Computed values

Calculations on Y₂Rh₂Al [C2/c] with r2SCAN yield a reflectance at 450 nm of 49 %, a reflectance at 550 nm of 49 %, a reflectance at 633 nm of 52 % and a reflectance at 650 nm of 53 %.

With r2SCAN, we obtain for Ta₄RuC₂ [Cmcm] a reflectance at 450 nm of 50 %, a reflectance at 550 nm of 54 %, a reflectance at 633 nm of 51 % and a reflectance at 650 nm of 51 %.